Calculated properties

Within Boltzmann transport at a constant relaxation time (r²SCAN's bands fitted to HSE06's, with spin-orbit coupling), K<sub>2</sub>MgH<sub>4</sub> (space group I4/mmm, no. 139) (temperature: 600, bands: hse06, doping: 21) is found to have an n-type Seebeck coefficient S (CRTA, n = 10²¹ cm⁻³, T = 600 K) of -80 μV/K, an electron transport effective mass at 600 K and a carrier density of 10²¹ cm⁻³ of 0.53 m_0, a Fermi surface complexity factor at an electron concentration of 10²¹ cm⁻³ and 600 K of 4.2, a doping-optimized n-type power factor at 600 K for a 10 fs scattering time of 32.7 μW/(cm K²), a peak thermoelectric power factor (PF) for electrons along the most favorable axis at 600 K with a constant relaxation time of 10 fs of 34.3 μW/(cm K²) and a peak σS² along the most favorable axis relative to σS² along the least favorable axis at equal n-type doping (600 K) of 1.2.

Ba<sub>2</sub>Hg (space group I4/mmm, no. 139) was studied in r²SCAN+rVV10, where its free-carrier plasma frequency along the direction where it is highest equals 3.78 eV and its ħω_p,max − ħω_p,min equals 0.49 eV.

InOF (space group Fddd, no. 70) was studied in hybrid DFT (HSE06), where its calculated minimum vertical gap between the valence and conduction bands equals 3.18 eV.

Within DFT (r2SCAN), Na<sub>2</sub>Li<sub>4</sub>Br<sub>3</sub>Cl<sub>3</sub> (space group Cm, no. 8) is found to have a formation energy from the elements of -1.89 eV/atom.

Within DFT (r2SCAN), Bi(C<sub>2</sub>O<sub>4</sub>)F (space group C2/m, no. 12) is found to have a static ε<sub>r</sub> of 11.6.

Within r²SCAN+rVV10, VOBr (space group P4/mmm, no. 123) is found to have a total magnetic moment per atom of 0.00 μB per atom.

KTa<sub>3</sub>S<sub>6</sub> (space group R-3, no. 148) was studied in r²SCAN+rVV10, for the best-conducting or the mean polarisation, where its lowest plasmon energy (best-conducting or mean polarization) equals 2.56 eV.

Cs2Au (space group I4/mmm) was studied in DFT (r2SCAN), where its room-temperature resistivity equals 43.8 μΩ-cm.

SrLaPt2Sb2 (space group P63/mmc) was studied in DFT (r2SCAN), where its energy relative to the most stable decomposition products equals -6 meV atom⁻¹, its cohesive energy equals 4.92 eV/atom and its density of states at the Fermi level equals 0.34 per eV per atom.

Zr<sub>3</sub>InC (space group Pm-3m, no. 221) (wavelength: 450, thickness: 10) was studied in DFT-PBEsol, where its smallest principal value of ħω_p equals 3.19 eV, its R(450 nm) equals 60 %, its plasmonic quality factor −ε<sub>1</sub>/ε<sub>2</sub> at 450 nm equals 0.12, its CIE 1976 lightness (L*) equals 78, its red–green coordinate a* equals -5 and its CIE b* equals -7.

Within DFT (r2SCAN), Rh3Bi2Se2 (space group C2/m) is found to have a V/N of 21.2 Å3/atom.

K<sub>2</sub>LiGaF<sub>6</sub> (space group Fm-3m, no. 225) was studied in DFT (r2SCAN), where its optical permittivity ε<sub>opt</sub> equals 2.10, its lowest Γ-point optical vibrational wavenumber equals 104 1/cm, its highest phonon frequency at Γ with the non-analytical term correction equals 542 1/cm and its mean infrared-active phonon frequency equals 197 1/cm.

fluorite-type PtGa2 (space group Fm-3m) was studied in r²SCAN with the coupling to phonons, where its linear specific heat coefficient at the r2SCAN level equals 4.24 mJ/(mol K²).

Si(OH)F<sub>3</sub> (space group Pc, no. 7) was studied in r²SCAN+rVV10, where its V/N equals 8.6 Å3/atom.

Within hybrid DFT (HSE06), LiCuGeS<sub>3</sub> (space group Cmc2<sub>1</sub>, no. 36) is found to have a calculated E<sub>gap</sub> of 0.57 eV.

KMoO2N (space group P4mm) was studied in DFT (r2SCAN), where its formation energy from the elements equals -1.62 eV/atom.